Computed values

r²SCAN+rVV10 predicts that CoCp2 adsorbed on bare Ir(111) (molecularly adsorbed at 0.98 per nm²) (remark: partly dissociated, with a bond stretched by over 18%) has a largest-magnitude change in Co-C bond length on adsorption (signed) of 2.249 Å and a largest-magnitude change in C-H bond length on adsorption (signed) of 0.020 Å.